Computed values

r2SCAN+SOC gives the Hg_In defect in hexagonal InV4C2Sb [P-6m2] (1 in 4) a density of states within about 0.4 eV of the Fermi level of 0.744 states/eV per atom.

GGA-PBEsol gives Sr2ScCuO6 [Fm-3m] a Poisson's ratio (Hill average) of 0.298, a longitudinal speed of sound in a polycrystal of 6.609 km/s, a transverse speed of sound in a polycrystal of 3.543 km/s and an elastic Debye temperature of 515.3 K.